First-principles data

Task: estimate the MS-B86bl result for rhombohedral ZnPtSr₂ [R3m].
Answer: E_form -0.56 eV atom⁻¹

Q: What does MS1 give for tetragonal ordered Sc₀.₄In₀.₂Ga₀.₄N [I4mm]?
A: The me* is 0.09 m₀.

Task: estimate the r²SCAN result for tetragonal HgPd₃ [I4/mmm] (remark: without LO-TO splitting).
Answer: ω_max(Γ) 187 cm^-1

Q: What does HISS give for rhombohedral MoTa₂N₃ [R32] (-1% uniaxial strain along [0001])?
A: The average DOS within approximately ±0.2 eV of the Fermi level is 0.283 states/eV per atom, the strain energy is 2.573 meV atom⁻¹ and the σ_uniaxial (tensile > 0) is -8.362 GPa.